First-principles data

Calculations on AuSO4 (gold(II) sulfate) (space group Pbca) with r2SCAN+rVV10 yield a field gradient Vzz (Au) of 6.30 ×10²¹ V/m², a field gradient's asymmetry (Au) of 0.42, a quadrupole coupling size (Au) of 83.3 MHz and a highest NQR line (Au) of 42.9 MHz.
With GW (G₀W₀@r2SCAN), we obtain for SrYCuSe2S (space group Cmcm) a calculated band gap of 2.4 eV.
With r2SCAN+rVV10 with HSE06 band edges, we obtain for I41md NbAs(001) on Fm-3m LiF(100) (remark: this method failed a lab check: a barrier's change between two metals on one substrate) an electron barrier of 7.00 eV and a hole barrier of 4.85 eV.
Calculations on an O substitutional on F in Ba3HfF10 (space group Cmcm) (8g site at (0.16, 0.6, 0.25)) with r2SCAN with HSE06 band edges yield a transition level above valence band (+3/+2) of 0.19 eV.
With r²SCAN, we obtain for Ba2CaZn2 (space group P4/mbm) a resistivity times mean free path along worst axis of 34.3 ×10⁻¹⁶ Ω m².
Calculations on the 197Au Mössbauer spectrum of PtAu2F8 (space group P2_1/c) with r²SCAN yield a quadrupole splitting (Au) of -2.41 mm/s, a field gradient Vzz (Au) of -22.6 ×10²¹ V/m² and a field gradient's asymmetry (Au) of 0.16.
Calculations on CdI2-type VCl2 (space group P-3m1) with r2SCAN + spin-orbit coupling yield a magnetic anisotropy energy of 0.012 meV per magnetic atom.
Calculations on V2MoPt (space group P4/mmm) with r²SCAN yield a field gradient Vzz (Pt) of -16.2 ×10²¹ V/m² and a field gradient's asymmetry (Pt) of 0.00.
Calculations on In2Al (space group C2/c) with r²SCAN yield an energy above hull of 99 meV/atom.
With r²SCAN, we obtain for AcCuIrO5 (space group P-1) a calculated band gap with spin-orbit coupling of 0.39 eV.
With r²SCAN, we obtain for EuPtSb (space group Pnma) a field gradient Vzz (Eu) of -2.83 ×10²¹ V/m², a field gradient's asymmetry (Eu) of 0.42, a quadrupole coupling size (Eu) of 61.7 MHz, a highest NQR line (Eu) of 17.9 MHz, a field gradient Vzz (Pt) of 9.66 ×10²¹ V/m² and a field gradient's asymmetry (Pt) of 0.39.
With r2SCAN shifted to the HSE06 gap, we obtain for KRuIrO6 (space group P312) a calculated onset above band gap of 0.08 eV and a direct absorption at 589 nm of 35 per μm.
Calculations on AgIBr2 (space group C2/m) with r2SCAN+rVV10 shifted to the HSE06 gap yield a calculated onset above band gap of 0.33 eV and a direct absorption at 589 nm of 3.5 per μm.
With r2SCAN+rVV10 with HSE06 band edges, we obtain for an orthorhombic ScAlN2(110) [wurtzite (10-10)]/tetragonal PbClF(001) stack (remark: this method missed its lab check) a conduction offset (film less substrate) of 0.95 eV.
With HSE06 + spin-orbit coupling, we obtain for SrAgScTe3 (space group P2_1/m) a undoped Seebeck coefficient (600 K) of -21 μV/K.
Calculations on the Cu interstitial in ScF3 (scandium fluoride) (space group Pm-3m) with r2SCAN with HSE06 band edges yield a unpaired electrons (charge +3) of 2.
With r²SCAN, we obtain for HfMn2Al10 (space group Cmcm) a mean Bader charge (Mn) of -3.51 e and a mean Bader charge (Al) of 0.57 e.
With r2SCAN+rVV10, we obtain for the 193Ir Mössbauer spectrum of InIr4Te8 (space group F-43m) a quadrupole splitting (Ir) of -1.57 mm/s, a field gradient Vzz (Ir) of -10.2 ×10²¹ V/m² and a field gradient's asymmetry (Ir) of 0.00.
With r2SCAN with HSE06 band edges, we obtain for a N substitutional on O in baddeleyite-type hafnium oxide (Wyckoff position 4e at (0.43, 0.17, 0.66)) a transition level above valence band (+3/+2) of 1.10 eV.
With r2SCAN with HSE06 band edges, we obtain for a Co substitutional on Mg in ordered Mg0.125Zn0.875O (space group Cm) (defect formation energy minimized over growth conditions) a formation energy with Fermi level at valence band top (charge 0) of 0.12 eV.
Calculations on antisite P on the S sublattice in CuIn2PS2 (space group I-4m2) with HSE06 (remark: further charges may be stable) yield a transition level above valence band (0/-1) of 0.61 eV and a transition level below conduction band (0/-1) of 0.36 eV.
Calculations on In2MoO6 (space group P4_2/mnm) with r2SCAN + spin-orbit coupling (remark: The undoped crystal's own electrons and holes change the coefficient by 10 μV/K or more up to 10¹⁸ per cm³ at 900 K, and the second set's often at heavier doping and lower temperature too. Those values hang on the gap, and on giving electrons and holes the same relaxation time. r2SCAN usually makes a gap too narrow. HSE06 gives these bands a gap of 2.32 eV) yield a undoped Seebeck coefficient (a, 600 K) of -350 μV/K and a undoped Seebeck coefficient (c, 600 K) of -936 μV/K.
With r²SCAN, we obtain for Na2AgHgF8 (space group P-1) a field gradient Vzz (Hg) of 20.2 ×10²¹ V/m², a field gradient's asymmetry (Hg) of 0.51, a quadrupole coupling size (Hg) of 189 MHz and a highest NQR line (Hg) of 98.6 MHz.
Calculations on C19H13N3 (space group P-1) with r2SCAN+rVV10 yield a mean Bader charge (C) of 0.04 e and a mean Bader charge (H) of 0.05 e.
With r2SCAN + spin-orbit coupling, we obtain for V3Pd2Pt3 (space group Immm) a magnetic anisotropy constant of 2.55 MJ/m³.
With r2SCAN+rVV10, we obtain for a neutral vacant In site in CuInTeS (space group Cc) (indium chemical potential at its upper limit) a unrelaxed formation energy of 3.01 eV.
With r2SCAN + spin-orbit coupling, we obtain for La12Co6Bi (space group Im-3) an orbital moments (spins along b, Co) of 0.040 μB, an orbital moments (spins along a, La) of -0.003 μB and an orbital moments (spins along a, Co) of 0.043 μB.
Calculations on Al0.9Si0.1O1.55 on a Ge substrate with r²SCAN (remark: a learned potential made the glass; this method failed its lab check) yield an insulator density of 2.859 g/cm³ and an insulator's optical permittivity of 2.587.
Calculations on OsCl3 (osmium trichloride) (space group R-3m) with r2SCAN+rVV10 yield a field gradient Vzz (Os) of 22.6 ×10²¹ V/m², a field gradient's asymmetry (Os) of 0.92, a quadrupole coupling size (Os) of 469 MHz and a highest NQR line (Os) of 266 MHz.
Calculations on BiMn2O2(PO4) (space group Pnma) (at a temperature of 300 K) with r2SCAN+U yield a median free path (heat carriers) of 7.9 nm and a median lifetime (heat carriers) of 4.6 ps.
Calculations on C12H11Cl2HgNO3 (space group P-1) with r2SCAN+rVV10 yield a quadrupole coupling size (Hg) of 364 MHz and a highest NQR line (Hg) of 197 MHz.
Calculations on MnMoN2 (space group Pbcm) with r²SCAN yield a Neel temperature of 335 K.